Computed values

reconstructed amorphous HfO2 with F, recoil ejection of O from the surface, 1.19 nm² slab at 0 K, O launched along the outward normal from 2.49 Å below the top atom, 2 bonds to substrate Hf; HSE06 on r²SCAN geometries (remark: not checked against measurements; a learned potential made the glass); frozen-atom removal energy (to take neutral O far away with every atom frozen) 9.84 eV